ωB97X-D3(BJ) gives gaseous SiF2(OtBu) (name: (tert-butoxo)difluorosilicon) a shortest centre–ligand Si–F bond distance of 1.595 Å, a longest Si–F distance from the central atom to a ligand of 1.605 Å, a distance between Si and O of 1.618 Å, a F–Si–F interatomic angle of 107 degrees, a smallest fluorine–silicon–oxygen angle of 106 degrees and a widest F–Si–O angle of 111 degrees. HSE06 hybrid DFT predicts that Ga4Ba (I4/mmm) (r2SCAN-optimized geometry) has a ⟨v_F⟩ of 9.81 ×10⁵ m/s. rev-vdW-DF2//r2SCAN+rVV10 gives CHF3 on mixed F/NH-terminated β-Si3N4(0001), 6.0 F and 6.0 NH per nm² (intact molecule, surface coverage 0.67 nm^-2) (remark: not checked against measurements) an E_ads (negative for stable adsorption) of -0.22 eV. PBEsol on HSE06 geometries gives a Mn_Hf center in m-HfO2 (charge +1, spin 2, about C1 symmetry, nucleus: O with 1 Mn at 2.07 Å and 3 Hf at 2.20 to 2.54 Å, 2.07 Å from the atom with the most spin) (remark: the ground state is unsure) a ¹⁷O A_iso of -2.28 MHz, a ¹⁷O dipolar hyperfine coupling T (A∥ = a_iso + 2T) of -4.22 MHz, a ¹⁷O C_Q of -2.45 MHz and a N↑ − N↓ in the atom's Voronoi cell of 0.114 electrons.